DFT results

## BaGeN$_{2}$ [Cmce], (010) face
HSE06, as a correction to r²SCAN+rVV10 results
ionisation potential at the HSE06 level: 2.47 eV
electron affinity χ of the lowest-energy surface calculated with HSE06: -1.00 eV

## LiAuF6 [R-3], (01-12) surface
HSE06, as a correction to r²SCAN+rVV10 results
ionisation potential at the HSE06 level: 11.25 eV
electron affinity χ of the lowest-energy surface calculated with HSE06: 6.98 eV

## NiO2 [R-3m], (0001) surface
HSE06, as a correction to r²SCAN+U+rVV10 results
ionisation potential at the HSE06 level: 9.46 eV
electron affinity χ of the lowest-energy surface calculated with HSE06: 6.90 eV

## Sr2Cu2MgZrSe6 [P21/c], (10-1) surface, against: TiO2
HSE06, as a correction to r²SCAN results
remark: about 1.0 eV more on a face of like energy
ionisation potential at the HSE06 level: 4.62 eV
HSE06 electron affinity: 3.29 eV

## O$_{4}$PbTh [C2/c], (12$\bar{1}$) face
HSE06, as a correction to r²SCAN+rVV10 results
ionisation potential at the HSE06 level: 7.59 eV
electron affinity χ of the lowest-energy surface calculated with HSE06: 4.44 eV

## BeHgO$_{2}$ [P2$_{1}$], (001) face, against: Si
HSE06, as a correction to r²SCAN+rVV10 results
ionisation potential at the HSE06 level: 7.60 eV
HSE06 electron affinity: 5.19 eV

## CuLiP$_{4}$Rb$_{4}$Sc$_{2}$ [I222], (010) face
HSE06, as a correction to r²SCAN+rVV10 results
ionisation potential at the HSE06 level: 1.19 eV
electron affinity χ of the lowest-energy surface calculated with HSE06: -0.39 eV

## Cs4Li3CuSe2S2 [P-4m2], (001) surface
HSE06, as a correction to r²SCAN+rVV10 results
ionisation potential at the HSE06 level: 1.98 eV
electron affinity χ of the lowest-energy surface calculated with HSE06: -0.78 eV

## Sb2O3(SO4)2 [R32], (0001) surface
HSE06, as a correction to r²SCAN+rVV10 results
ionisation potential at the HSE06 level: 10.60 eV
electron affinity χ of the lowest-energy surface calculated with HSE06: 6.44 eV

## Pb2Sb3O9Br [P-3], (0001) surface
HSE06, as a correction to r²SCAN+rVV10 results
ionisation potential at the HSE06 level: 7.63 eV
electron affinity χ of the lowest-energy surface calculated with HSE06: 4.71 eV

## trirutile Al$_{2}$O$_{6}$Te, (101) face
HSE06, as a correction to r²SCAN+rVV10 results
remark: about 1.1 eV more on a face of like energy
ionisation potential at the HSE06 level: 8.22 eV
HSE06 electron affinity: 3.93 eV

## BBiHf$_{7}$O$_{32}$Si$_{7}$ [Pmm2], (010) face
HSE06, as a correction to r²SCAN+rVV10 results
ionisation potential at the HSE06 level: 8.80 eV
electron affinity χ of the lowest-energy surface calculated with HSE06: 7.14 eV

## zincblende aluminum monophosphide [F$\bar{4}$3m], (110) face
HSE06, as a correction to r²SCAN+rVV10 results
ionisation potential at the HSE06 level: 6.19 eV
HSE06 electron affinity: 3.92 eV

## BiMo$_{2}$O$_{10}$ [P2$_{1}$/m], (10$\bar{1}$) face
HSE06, as a correction to r²SCAN+rVV10 results
ionisation potential at the HSE06 level: 8.19 eV
electron affinity χ of the lowest-energy surface calculated with HSE06: 4.99 eV

## La$_{2}$O$_{2}$Te (lanthanum oxytelluride) [I4/mmm], (103) face
HSE06, as a correction to r²SCAN results
remark: about 1.9 eV more on a face of like energy
ionisation potential at the HSE06 level: 4.41 eV
HSE06 electron affinity: 1.64 eV

## GaClF2 [P-1], (001) surface, atoms: as cut
HSE06, as a correction to r²SCAN+rVV10 results
ionisation potential at the HSE06 level: 8.78 eV
HSE06 electron affinity: 4.15 eV